## (2×1)-reconstructed Si(100) surface with each dimer atom capped by a single H, etch step (*Si)2(*SiH)SiF + HF(g) + H2O(g) → (*Si)2SiF2 + *SiH2 + H2O(g) (HF breaking the Si-Si dimer bond, with H2O as the proton's relay; doped with P; P in place of a subsurface Si, two bonds from the site), lateral cell size: 1.18 nm²
HSE06-D3(BJ)//r²SCAN+rVV10 results
remark: a state is metallic, and so sensitive to the k-mesh; its electronic state is in doubt; its k-points omit Γ, so the gap may be too wide
calculated band gap of the thin slab before the reaction step, including surface states: 0.00 eV

## AlN(0001), with OH on three in four of the top Al atoms and H2O on the rest, etch step *Al + *OH + HF(g) + HF(g) → *Al-F + HF(g) + H2O(g) (HF turning OH into H2O, with a second HF as the proton's relay), 1.00 nm² cell
HSE06-D3(BJ)//r²SCAN+rVV10 results
remark: one edge is a state of the slab's back; other bonds change too; the polar slab has an unscreened field; the surface is metastable, as it has a lower form
calculated HOMO–LUMO gap of the thin slab after the step (including surface states, any gaseous product removed): 4.00 eV
E_HOMO − E_vac of the slab (after the step, any gaseous product desorbed): -7.67 eV
position of the slab's lowest empty electronic level after the step and loss of any gaseous product (vacuum level set to zero): -3.66 eV

## adsorbate-free InP(110), reaction Si2H6(g) → SiH3* + SiH3* (dissociative adsorption; SiH3 goes to the In atom and SiH3 to the P atom) at two top atoms that surface each other across a trough (bare In and bare P), computational cell spanning 1.47 nm^2
HSE06-D3(BJ)//r²SCAN+rVV10 results
remark: its k-points omit Γ, so the gap may be too wide
calculated thin-slab band gap including surface states before the reaction: 2.37 eV
energy of the slab's highest occupied state with respect to vacuum prior to reaction: -5.83 eV
energy of the slab's lowest unoccupied state relative to the vacuum level before reaction: -3.46 eV
calculated thin-slab band gap including surface states at the transition state: 2.32 eV
calculated electronic gap of the thin slab model with its surface states after reaction and before any product desorbs: 2.27 eV

## H/Ge(111) at a coverage of one H on every top-layer Ge atom, etch step (*Ge)3GeH + HCl(g) → (*Ge)2GeHCl + *GeH (HCl breaking the Ge-Ge back bond), lateral cell size: 1.25 nm²
HSE06-D3(BJ)//r²SCAN+rVV10 results
remark: its k-points omit Γ, so the gap may be too wide
calculated band gap of the thin slab before the reaction step, including surface states: 1.82 eV
energy of the highest occupied state of the initial slab, referenced to vacuum: -4.86 eV
slab LUMO energy vs. vacuum before the reaction step: -3.04 eV
calculated band gap of the thin slab at the transition state, including surface states: 1.67 eV
calculated post-reaction thin-slab bandgap (products adsorbed, surface states included): 1.88 eV

## bare (0001)-oriented α-Al2O3 surface, etch step *Al + *OH + HBr(g) → *Al-Br + H2O(g) (HBr turning OH into H2O; once the site has reacted with 1 HBr), lateral cell size: 1.37 nm²
HSE06-D3(BJ)//r²SCAN+rVV10 results
calculated band gap of the thin slab before the reaction step, including surface states: 5.66 eV
energy of the highest occupied state of the initial slab, referenced to vacuum: -7.54 eV
slab LUMO energy vs. vacuum before the reaction step: -1.88 eV
calculated band gap of the thin slab at the transition state, including surface states: 5.68 eV
calculated HOMO–LUMO gap of the thin slab after the step (including surface states, any gaseous product removed): 4.90 eV
E_HOMO − E_vac of the slab (after the step, any gaseous product desorbed): -7.44 eV

## β-Si3N4(0001) slab capped with 6.0 OH/nm² and 6.0 NH/nm², etch step (*N)2SiF2 + H2O(g) → (*N)SiF2(OH) + *NH (H2O breaking the Si-N back bond; once the site has reacted with 1 HF; the site also has a dative bond to *NH2), lateral cell size: 1.50 nm²
HSE06-D3(BJ)//r²SCAN+rVV10 results
remark: one edge is a state of the slab's back; the surface is metastable, as it has a lower form
calculated band gap of the thin slab before the reaction step, including surface states: 5.02 eV
energy of the highest occupied state of the initial slab, referenced to vacuum: -7.04 eV
slab LUMO energy vs. vacuum before the reaction step: -2.02 eV
calculated post-reaction thin-slab bandgap (products adsorbed, surface states included): 5.01 eV

## MgO(100) (clean surface), etch step Br2(g) → Br (on 1 Mg) + Br (on 1 O) (Br2 breaking its Br-Br bond), lateral cell size: 1.41 nm²
r²SCAN+rVV10 results
calculated band gap of the thin slab before the reaction step, including surface states: 4.07 eV
calculated band gap of the thin slab at the transition state, including surface states: 0.87 eV

## α-quartz SiO2(0001) with 9.7 geminal silanols per nm², etch step (*O)2SiF2 + PF3(g) → (*O)SiF3 + *OPF2 (PF3 breaking the Si-O back bond), 1.44 nm² cell
HSE06-D3(BJ)//r²SCAN+rVV10 results
calculated band gap of the thin slab before the reaction step, including surface states: 7.41 eV
energy of the highest occupied state of the initial slab, referenced to vacuum: -9.11 eV
slab LUMO energy vs. vacuum before the reaction step: -1.70 eV
calculated band gap of the thin slab at the transition state, including surface states: 4.66 eV
calculated post-reaction thin-slab bandgap (products adsorbed, surface states included): 6.84 eV

## clean Si(001)-2×1, strained by −3.0% in its plane, neutral C atom on Si's site, computational cell spanning 2.22 nm^2
HSE06-D3(BJ)//r²SCAN+rVV10 results
remark: its k-points omit Γ, so the gap may be too wide
calculated gap of the thin slab with its surface states (with C in the fourth atomic layer (under a dimer row)): 1.04 eV
highest occupied level of the slab (with C in the fourth atomic layer (under a dimer row), relative to vacuum): -5.43 eV
lowest unoccupied level of the slab (with C in the fourth atomic layer (under a dimer row), relative to vacuum): -4.38 eV
calculated gap of the thin slab with its surface states (with C in the sixth atomic layer): 1.09 eV
highest occupied level of the slab (with C in the sixth atomic layer, relative to vacuum): -5.45 eV
lowest unoccupied level of the slab (with C in the sixth atomic layer, relative to vacuum): -4.37 eV

## otherwise clean Si(001)-2×1, with its top layer of Ge, reaction CH(CH3)2* → H* + C3H6(g) (β-hydride elimination; the group's β H atom goes to a surface Ge atom that is two bonds from its site) at the two atoms of one dimer (Ge-CH(CH3)2 and Ge-H), 2.36 nm² cell
HSE06-D3(BJ)//r²SCAN+rVV10 results
remark: a state with two lone dangling bonds may have a lower, spin-polarized form; its k-points omit Γ, so the gap may be too wide
calculated HOMO–LUMO gap of the thin slab after reaction (including surface states, any gaseous by-product removed): 1.15 eV
E_HOMO − E_vac of the slab after the reaction step with any gaseous product removed: -5.34 eV
slab ε_LUMO referenced to the vacuum level (after the step, any evolved gas removed): -4.19 eV

## (2 × 2) reconstruction of H-covered GaP(001), reaction GaCl(g) → GaCl* (adsorption of a growth species), one H on each dimer, 1.18 nm² cell
HSE06-D3(BJ)//r²SCAN+rVV10 results
remark: its k-points omit Γ, so the gap may be too wide
calculated gap of the thin slab with its surface states (before adsorption): 2.46 eV
highest occupied level of the slab (before adsorption, relative to vacuum): -5.35 eV
lowest unoccupied level of the slab (before adsorption, relative to vacuum): -2.90 eV
calculated gap of the thin slab with its surface states (with the molecule adsorbed): 2.43 eV
highest occupied level of the slab (with the molecule adsorbed, relative to vacuum): -5.44 eV
lowest unoccupied level of the slab (with the molecule adsorbed, relative to vacuum): -3.01 eV

## clean GaN(11-20), reaction GeH4(g) → GeH3* + H* (dissociative adsorption; GeH3 goes to the Ga atom and H to the N atom) at two bonded surface atoms (bare Ga and bare N), 1.14 nm² cell
HSE06-D3(BJ)//r²SCAN+rVV10 results
remark: its k-points omit Γ, so the gap may be too wide
calculated thin-slab band gap including surface states before the reaction: 3.94 eV
energy of the slab's highest occupied state with respect to vacuum prior to reaction: -6.65 eV
energy of the slab's lowest unoccupied state relative to the vacuum level before reaction: -2.70 eV
calculated electronic gap of the thin slab model with its surface states after reaction and before any product desorbs: 3.41 eV